When the etch step (*O)3Si(NH2) + H2O(g) → (*O)2Si(NH2)(OH) + *OH (H2O breaking the Si-O back bond) on α-cristobalite SiO2(101) with 4.9 single silanols per nm² (1.63 nm² cell) is calculated with transition-state theory on HSE06-D3(BJ)//r2SCAN+rVV10 with a CCSD(T) cluster correction (remark: r2SCAN+rVV10 missed its lab check on barriers), the log10 of the rate constant of crossing the barrier in s⁻¹ (from the adsorbed state, 25 °C) is -19.0, the log10 of the rate constant of crossing the barrier in s⁻¹ (from the adsorbed state, 250 °C) is -5.6 and the log10 of the rate constant of crossing the barrier in s⁻¹ (from the adsorbed state, 600 °C) is 1.6.

We ran DD-PBE0 on HSE06 geometries on the Ca–Ge complex (Ca_Al–Ge_Al) in α-aluminium oxide (charge -1, spin 1/2, about C3 symmetry, nucleus: Ge with 6 O at 2.02 to 2.05 Å, part of the defect and with the most spin) (remark: this charge is never the stable one) and found that its quadrupole coupling eQVzz/h of ⁷³Ge is 5.71 MHz and its net spin on the atom (in its Voronoi cell) is 0.408 electrons.

We ran r2SCAN ΔSCF on Mg on Ga's site next to N on O's site in β-Ga2O3 (space group C2/m) (charge 0, on the O site with 3 Ga at 1.84 to 1.94 Å and the Ga site with 6 O at 1.94 to 2.07 Å, atom: N with 1 O at 1.57 Å, 2 Ga at 1.93 Å and 1 Mg at 2.12 Å, part of the defect) (remark: such values missed their lab check) and found that its core-level N 1s binding-energy shift (relative to N on O's site at charge -1) is 3.25 eV, its initial-state part of the N 1s shift (relative to N on O's site at charge -1) is 2.96 eV and its final-state (screening) part of the N 1s shift (relative to N on O's site at charge -1) is 0.29 eV.

We ran RPBE//rev-vdW-DF2 on I atom transfer from adsorbed SiHI3 to the Si-terminated Mo5Si3(110) surface, leaving SiHI2* (remark: not checked against measurements) and found that its reaction energy (each species adsorbed separately) is -2.07 eV.

When an O atom (bonded to 3 In; 3.27 Å from the defect) at interstitial H (charge -1; as a hydroxyl; nearest metals Zn at 2.4 Å, In at 2.5 Å, Zn at 2.6 Å, In at 2.8 Å and In at 3.1 Å) in indium zinc oxide (amorphous, 2 In per 1 Zn) is calculated with r²SCAN (remark: such values missed their lab check; a learned potential made the glass; metals trap two of the electrons, and in HSE06 such forms are almost never as stable as charge +1; includes a lasting rearrangement of the glass), the quadrupole coupling C_Q of ¹⁷O is 4.30 MHz and the field-gradient asymmetry η is 0.20.

We ran r2SCAN on HSE06 geometries on Os on the Zn site in wurtzite zinc monoxide (charge +1, spin 3/2, about Cs symmetry, nucleus: O with 3 Zn at 1.95 to 2.07 Å and 1 Os at 1.96 Å, 1.96 Å from the atom with the most spin, mean of 2 alike) (remark: the ground state is unsure; in a test radical the isotropic part was over 25% off the all-electron value) and found that its isotropic ¹⁷O hyperfine coupling a is -16.8 MHz and its axial ¹⁷O hyperfine coupling b (A∥ = a + 2b) is 3.78 MHz.

When a free-standing 1.31 nm thick (110) film of tetragonal Ru2Al3 (space group I4/mmm, #139) (6-monolayer film, J ∥ [1-1-1], 300 K) is calculated with PBEsol on rescaled r2SCAN geometries (remark: not checked against measurements), the ballistic conductance per width (Fermi level shifted by -0.2 eV) is 5.92 G₀/nm, the ballistic conductance per width (Fermi level shifted by -0.1 eV) is 5.94 G₀/nm, the ballistic conductance per width (Fermi level shifted by +0.1 eV) is 6.47 G₀/nm and the ballistic conductance per width (Fermi level shifted by +0.2 eV) is 5.56 G₀/nm.

When thermal ALD of MoSi2 on Mo/Si-terminated tetragonal MoSi2(110) from MoF5, then SiH2I2 (doses: 10 Pa for 2 s then 100 Pa for 10 s, with 5 s purges) is calculated with a mean-field microkinetic model on optB88-vdW//rev-vdW-DF2 (worse than guessing on published processes) (remark: this model missed its lab check; growth from the precursor alone may be false; some by-products' volatility is assumed; self-limited growth), the net Mo growth per cycle (100 °C) is 4.2 atoms/nm² and the net Si growth per cycle (100 °C) is 8.5 atoms/nm².

When a shorted capacitor of polar (Pca21) Hf0.5Zr0.5O2 (111) between Pt(111) electrodes (6 cation planes thick, ordered alloy, fcc Pt strained to fit the film, abrupt single-domain model, polarization counted from cubic fluorite, with 1/2 O removed for each outermost cation at its top interface, at the bottom electrode) is calculated with PBEsol with a finer k-mesh on r2SCAN+rVV10 geometries (remark: the same calculation in r2SCAN+rVV10 missed its lab check; an electrode reconstructed; includes any change in the interface's bonding), the change in the electron barrier on polarization switching (pointing away from the electrode minus toward it) is 0.03 eV.

When Nb on the Ta site in LiNbO3-type lithium metatantalate is calculated with r²SCAN, the distance from the Nb atom to its nearest neighbour, O (charge +3) is 1.83 Å, the displacement of the Nb atom from the lattice site (charge +3) is 0.40 Å, the distance from the Nb atom to its nearest neighbour, O (charge -1) is 1.92 Å and the displacement of the Nb atom from the lattice site (charge -1) is 0.05 Å.

When the reaction NH3(g) + H* → NH2* + H2(g) (exchange with a surface group; the molecule's H atom bonds to the surface group's H atom, and the rest of the molecule stays on the surface) at a surface In atom on otherwise unpassivated InN(11-20) surface (periodic surface cell, 1.40 nm²) is calculated with r2SCAN+rVV10 (remark: not checked against measurements; a higher saddle may lie on the way; a lower path may exist; the barrier may be largely the molecule's release from another site; the saddle covers only a later part of the step), the activation barrier (from the adsorbed state) is 1.70 eV, the transition-state energy (relative to the separated reactants) is 0.03 eV and the overall barrier (largest rise from any state to a later one, desorption included) is 1.79 eV.

We ran optB86b-vdW on r2SCAN geometries on vacancy-mediated migration of La in cubic IrAl (space group Pm-3m, #221) (on the Al sublattice, in a pair with one Al vacancy) (remark: not checked against measurements) and found that its solute-vacancy binding energy (positive if they attract) is 0.22 eV.

We ran transition-state theory on r2SCAN+rVV10 on a single Pd adatom at a densely packed step edge of Pt(100) (remark: this method missed its lab check on barriers; the program warned about an electronic state; the prefactor is assumed, and may be tenfold off) and found that its rate per path of descending the step by exchange (25 °C) is 3e-08 s⁻¹, its rate per path of descending the step by exchange (100 °C) is 0.00031 s⁻¹, its rate per path of descending the step by exchange (250 °C) is 11 s⁻¹ and its rate per path of descending the step by exchange (400 °C) is 3900 s⁻¹.

We ran r²SCAN on sulfur diffusion along the coincidence-site-lattice interface between rhodium (111) and nitrogen-terminated TiN(111) (16:13 supercell match, relative rotation 13.9°, with the strain (-0.4% and -0.4%) applied to TiN) (remark: this method missed its lab check; an idealized interface) and found that its energy of the substitutional S above the most stable state of S there is 0.00 eV and its energy of the pair of substitutional S and a vacancy on Rh sites above the most stable state of S there is 0.09 eV.

We ran HSE06+D3(BJ) on a near-interface Se vacancy with one extra F atom in the a-Al2O3/1L WSe2 stack (interface 1, 1.6 Å deep in the monolayer WSe2) (remark: one site in one model; includes a wider rearrangement of the stack; this method missed its lab check) and found that its transition level above valence band of monolayer WSe2 (+1/-1) is 0.29 eV and its transition level above valence band of monolayer WSe2 (-1/-2) is 1.44 eV.

We ran RPBE//rev-vdW-DF2 on cyclo-C(CH2CH3)CH2CH2CHCH adsorbed on the Al/Ru-terminated RuAl(110) surface (remark: the same calculation in rev-vdW-DF2 missed its lab check) and found that its formation energy (against CH4(g) and H2(g)) is 7.16 eV.